Simulation summary

[HSE06] missing O atom with S added, near the boundary of amorphous SiO2 on amorphous InGaZnO4, d_int = 3.3 Å (in a-InGaZnO4, from interface #1) (remark: one site in one model; its depth differs with its charge): spin-only total magnetic moment of the supercell, charge state +3 = 1 μB, shortest interatomic distance from the S atom to a bonded neighbour, O, charge state +3 = 1.569 Å, IAO-based partial atomic charge on S at total charge +3 = 0.59 e, maximum Hirshfeld spin moment on a single atom (S), charge state +3 = 0.65 μB
[HSE06] Ge on Si's site near the interface of SiO2 on Si0.75Ge0.25(001) strained to Si, a-SiO2 side, 3.0 Å from interface 1, site with 4 O nearest neighbors (remark: one site in one model): spin-only total magnetic moment of the supercell, charge state 0 = 0.00 μB, shortest interatomic distance from the Ge atom to a bonded neighbour, O, charge state 0 = 1.719 Å, IAO-based partial atomic charge on Ge at total charge 0 = 1.71 e
[HSE06] N vacancy with added H near the Al2O3/Al0.25Ga0.75N(0001) interface, depth 1.5 Å in the Al0.25Ga0.75N, Ga-polar (0001) face against Al2O3, interface 1 (remark: one site in one model): spin-only total magnetic moment of the supercell, charge state +1 = 1 μB, shortest interatomic distance from the H atom to a bonded neighbour, Ga, charge state +1 = 1.669 Å, IAO-based partial atomic charge on H at total charge +1 = -0.17 e, maximum Hirshfeld spin moment on a single atom (Ga), charge state +1 = 0.22 μB
[HSE06] indium on the hafnium site near the interface of a-HfO2 on a-In2O3, a-HfO2 side, 1.3 Å from interface 1, site with 6 O nearest neighbors (remark: one site in one model): spin-only total magnetic moment of the supercell, charge state +1 = 0.00 μB, shortest interatomic distance from the In atom to a bonded neighbour, O, charge state +1 = 2.084 Å, IAO-based partial atomic charge on In at total charge +1 = 1.18 e